HISS predicts that chlorine incorporated in place of oxygen in an amorphous InGaZnO4 network quenched at 270 kelvin per picosecond (at an O site originally bonded to Ga at 1.87 Å, Zn at 2.03 Å, Zn at 2.05 Å, In at 2.26 Å) (remark: a learned potential made the glass; not checked against measurements; one site in one model; includes a lasting rearrangement of the glass) has a V_O filling energy per ½Cl2 (charge 0 vacant, +1 occupied, εF at the CBM, negative if energy is released) of -1.55 eV and a V_O filling energy per ½Cl2 (charge +2 vacant, +1 occupied, εF at the CBM, negative if energy is released) of -1.81 eV.

r2SCAN+rVV10 predicts that a C atom (in C2H5F4W; bonded to 2 H, C and W) of the adsorbed product of the step O-WF5* + BEt3 → O-WEtF4* + BEt2F (earlier: WF6 binds at O-H and loses F as HF) on α-cristobalite SiO2 (101) with silanol number αOH = 4.9 nm⁻² (single silanols) (coverage 0.61 per nm²) (remark: the product may have lower forms) has a shortest C–H bond length of 1.09 Å, a max. C-H bond distance of 1.10 Å, a C-C bond distance of 1.51 Å, a C–W bond length of 2.12 Å and a vertical distance above the highest heavy atom of the adsorbate-free surface of 2.0 Å.